According to HSE06-D3(BJ) on r2SCAN+rVV10 geometries, PtSSe (S/Pt/Se, bottom to top) atop monolayer ZrS$_2$, AbC AcB stacking (sites lettered from the bottom, anions in capitals, strained to a common lattice) (remark: not checked against measurements) has a Δφ (electrostatic potential in vacuum, above minus below) of 721.0 mV.
At the optB86b-vdW level, a ZrSSe/ZrSe$_2$ van der Waals bilayer in AbC AbC stacking, upper ZrSSe layer with S facing ZrSe$_2$, Se facing vacuum and Zr in between (sites lettered from the bottom, anions in capitals, strained to a common lattice) (remark: not checked against measurements) shows a Δφ (electrostatic potential in vacuum, above minus below) of -22.2 mV, an interlayer shear frequency ω$_S$ in the rigid-layer model of 18.0 cm-1 and a rigid-layer LBM frequency of 35.3 cm-1.
According to optB86b-vdW, a bilayer of BiTeI (Te-Bi-I from the bottom) in AbC BaC stacking (sites lettered from the bottom, anions in capitals) (remark: not checked against measurements) has a Δφ (electrostatic potential in vacuum, above minus below) of -807.2 mV, an interlayer shear frequency ω$_S$ in the rigid-layer model of 12.1 cm-1 and a rigid-layer LBM frequency of 21.1 cm-1.
At the HSE06-D3(BJ) on r2SCAN+rVV10 geometries level, a bilayer of GaSe-type GaInS2 (S-Ga-In-S from the bottom) in AbbA AbbA stacking (sites lettered from the bottom, anions in capitals) (remark: not checked against measurements) shows a Δφ (electrostatic potential in vacuum, above minus below) of -812.1 mV.
At the rev-vdW-DF2 level, a ZrSSe (S-Zr-Se from the bottom) on ZrS$_2$ bilayer with the ZrS$_2$ layer on AbC and the ZrSSe layer on CbA sites (sites lettered from the bottom, anions in capitals, strained to a common lattice) (remark: not checked against measurements) shows a Δφ (electrostatic potential in vacuum, above minus below) of -22.6 mV.
According to optB86b-vdW, a vertically stacked bilayer of ZrSSe over SnSe$_2$ (ZrSSe ordered S-Zr-Se from below) at the midway point between AbC AcB and AbC BaC stacking (sites lettered from the bottom, anions in capitals, strained to a common lattice) (remark: not checked against measurements) has a Δφ (electrostatic potential in vacuum, above minus below) of -107.9 mV.
At the HSE06-D3(BJ) on r2SCAN+rVV10 geometries level, SnSSe (Se/Sn/S, bottom to top) atop monolayer HfSe$_2$, AbC BaC stacking (sites lettered from the bottom, anions in capitals, strained to a common lattice) (remark: not checked against measurements) shows a Δφ (electrostatic potential in vacuum, above minus below) of -366.2 mV.
According to rev-vdW-DF2, an antiparallel bilayer of CdI2-type ZnBr2 on ZrSe2 in AbC AcB stacking (sites lettered from the bottom, anions in capitals, strained to a common lattice) (remark: not checked against measurements) has a Δφ (electrostatic potential in vacuum, above minus below) of 141.7 mV, an interlayer shear frequency ω$_S$ in the rigid-layer model of 15.3 cm-1 and a rigid-layer LBM frequency of 30.7 cm-1.
According to optB86b-vdW, a bilayer of GaSe-type In2SSe (S-In-In-Se from the bottom) on InSe in AbbA BaaB stacking (sites lettered from the bottom, anions in capitals, strained to a common lattice) (remark: not checked against measurements) has a Δφ (electrostatic potential in vacuum, above minus below) of 149.5 mV, an interlayer shear frequency ω$_S$ in the rigid-layer model of 12.6 cm-1 and a rigid-layer LBM frequency of 24.8 cm-1.
At the optB86b-vdW level, an antiparallel bilayer of MgBr2 on ZrSe2 in AbC BaC stacking (sites lettered from the bottom, anions in capitals, strained to a common lattice) (remark: not checked against measurements) shows a Δφ (electrostatic potential in vacuum, above minus below) of 90.4 mV, an interlayer shear frequency ω$_S$ in the rigid-layer model of 12.6 cm-1 and a rigid-layer LBM frequency of 31.0 cm-1.
At the rev-vdW-DF2 level, a bilayer of boron phosphide on WSSe (Se-W-S from the bottom) in AbA Ca stacking (sites lettered from the bottom, anions in capitals, strained to a common lattice) (remark: not checked against measurements) shows a Δφ (electrostatic potential in vacuum, above minus below) of -553.5 mV and a rigid-layer LBM frequency of 50.8 cm-1.
At the HSE06-D3(BJ) on r2SCAN+rVV10 geometries level, a bilayer of boron phosphide on MoSSe (S-Mo-Se from the bottom) midway between AbA Ba and AbA Cb stacking (sites lettered from the bottom, anions in capitals, strained to a common lattice) (remark: not checked against measurements) shows a Δφ (electrostatic potential in vacuum, above minus below) of 897.9 mV.
At the optB86b-vdW level, an AbbA BccB-stacked parallel GaSe bilayer (at +2% biaxial strain, sites lettered from the bottom, anions in capitals) (remark: not checked against measurements) shows a Δφ (electrostatic potential in vacuum, above minus below) of -21.3 mV, an interlayer shear frequency ω$_S$ in the rigid-layer model of 14.1 cm-1, a rigid-layer LBM frequency of 25.4 cm-1 and a site-averaged interlayer electrostatic potential difference φ$_{upper}$ − φ$_{lower}$ of -22.5 mV.
At the HSE06-D3(BJ) on r2SCAN+rVV10 geometries level, a bilayer of GaSe-type Ga2SeTe (Se-Ga-Ga-Te from the bottom) on ZrSe2 in AbC BccB stacking (sites lettered from the bottom, anions in capitals, strained to a common lattice) (remark: not checked against measurements) shows a Δφ (electrostatic potential in vacuum, above minus below) of 317.9 mV.
At the HSE06-D3(BJ) on r2SCAN+rVV10 geometries level, a bilayer of GaSe-type Ga2SSe (S-Ga-Ga-Se from the bottom) on H-MoTe2 in AbA CaaC stacking (sites lettered from the bottom, anions in capitals, strained to a common lattice) (remark: not checked against measurements) shows a Δφ (electrostatic potential in vacuum, above minus below) of 269.8 mV.